* gaseous GaMe2(OtBu), name: (tert-butoxo)dimethylgallium: ωB97M-V//ωB97X-D3(BJ) (remark: the ion is at best metastable) Ga 4p character of the excess-electron orbital in the relaxed anion 43 %, Ga 4s character of the excess-electron orbital in the relaxed anion 19 %, C 2p character of the excess-electron orbital in the relaxed anion 10 %, H 1s character of the excess-electron orbital in the relaxed anion 6 %, O 2p character of the excess-electron orbital in the relaxed anion 6 %, C 2s character of the excess-electron orbital in the relaxed anion 4 %
* gaseous GaMe2(NMe3), name: dimethyl(trimethylamine)gallium: ωB97M-V//ωB97X-D3(BJ) Ga 4p character of the excess-electron orbital in the relaxed anion 39 %, Ga 4s character of the excess-electron orbital in the relaxed anion 29 %, C 2p character of the excess-electron orbital in the relaxed anion 15 %, H 1s character of the excess-electron orbital in the relaxed anion 6 %, C 2s character of the excess-electron orbital in the relaxed anion 4 %, portion of the geometry-optimised anion's extra-electron orbital falling outside the shells occupied in the free atoms 6 %
* gaseous GaMe2(NMe2), name: (dimethylamido)dimethylgallium: ωB97M-V//ωB97X-D3(BJ) (remark: the ion is at best metastable) Ga 4p character of the excess-electron orbital in the relaxed anion 46 %, Ga 4s character of the excess-electron orbital in the relaxed anion 15 %, H 1s character of the excess-electron orbital in the relaxed anion 7 %, N 2p character of the excess-electron orbital in the relaxed anion 7 %, C 2p character of the excess-electron orbital in the relaxed anion 6 %, portion of the geometry-optimised anion's extra-electron orbital falling outside the shells occupied in the free atoms 14 %
* gaseous GaMe2(NH2), name: amidodimethylgallium: ωB97M-V//ωB97X-D3(BJ) (remark: the ion is at best metastable) Ga 4p character of the excess-electron orbital in the relaxed anion 41 %, Ga 4s character of the excess-electron orbital in the relaxed anion 16 %, N 2p character of the excess-electron orbital in the relaxed anion 8 %, H 1s character of the excess-electron orbital in the relaxed anion 7 %, C 2p character of the excess-electron orbital in the relaxed anion 5 %, portion of the geometry-optimised anion's extra-electron orbital falling outside the shells occupied in the free atoms 20 %
* gaseous GaH2(SMe), name: dihydrido(methanethiolato)gallium: ωB97M-V//ωB97X-D3(BJ) Ga 4p character of the excess-electron orbital in the relaxed anion 60 %, Ga 4s character of the excess-electron orbital in the relaxed anion 15 %, S 3p character of the excess-electron orbital in the relaxed anion 11 %, H 1s character of the excess-electron orbital in the relaxed anion 9 %, portion of the geometry-optimised anion's extra-electron orbital falling outside the shells occupied in the free atoms 6 %, root-mean-square orbital radius r_rms of the excess electron (relaxed anion) 2.2 Å